Calculated properties

formula	symmetry	system	functional	remark	result
Zr5Mn4Zn	P4/mmm	-	r2SCAN + SOC	-	magnetocrystalline anisotropy coefficient 0.29 MJ/m³; E_MAE 0.086 meV per magnetic atom
β-LaS2	-	-	HSE06 + SOC	-	intrinsic S at 600 K -351 uV/K
non-crystalline SiN1.333	-	Cr substituting for Si (Cr(Si)), mean over sites	r2SCAN	the same calculation in HSE06 failed its lab check in oxides; a learned potential made the glass	(+/0) charge transition level above the VBM 0.20 eV; (+/−) charge transition level above the VBM 0.84 eV
FeO3	C2/m	-	r2SCAN+U+rVV10	-	electron density-of-states effective mass 5.5 mₑ; conduction band effective density of states N_c at room temperature 3.2e+20 cm⁻³; E(next same-spin CB) − E(lowest CB) 0.08 eV; effective mass of a hole (m*_h) 2.8 mₑ; effective hole mass for density of states calculations 6.8 mₑ; hole effective density of states (Nv) at room temperature 4.4e+20 cm⁻³